Calculated properties

compound	case	theory	remark	result
Al_Si defect near the interface of SiO2 with the polar faces of Al0.25Ga0.75N	5.7 Å into the amorphous SiO2 from interface 2, the N face, (000-1), of Al0.25Ga0.75N against SiO2, at a site bonded to 4 O	DFT-r2SCAN	one site in one model; the same calculation in HSE06 missed its lab check	thermodynamic charge-state transition energy (0/-1) from the valence band top of Al0.25Ga0.75N 0.34 eV
H_i at the Si3N4/Al0.25Ga0.75N interface for both polarities of Al0.25Ga0.75N	0.1 Å into the amorphous Si3N4 from interface 2, the N face, (000-1), of Al0.25Ga0.75N against Si3N4, bonded to 1 N at charge +1, bonded to 1 Si at charge -1	DFT-HSE06	one site in one model; a metastable level; the H stays a proton, with its electrons on the stack's own atoms; this method missed its lab check	thermodynamic charge-state transition energy (+1/0) from the valence band top of Al0.25Ga0.75N 3.69 eV; trap depth below the Al0.25Ga0.75N conduction band edge, +1/0 transition 0.03 eV; (+1/0) charge transition level above the a-Si3N4 VBM 3.19 eV; thermodynamic transition level (+1/0), energy below the conduction band minimum of amorphous Si3N4 1.25 eV; thermodynamic charge-state transition energy (0/-1) from the valence band top of Al0.25Ga0.75N 2.68 eV; trap depth below the Al0.25Ga0.75N conduction band edge, 0/-1 transition 1.04 eV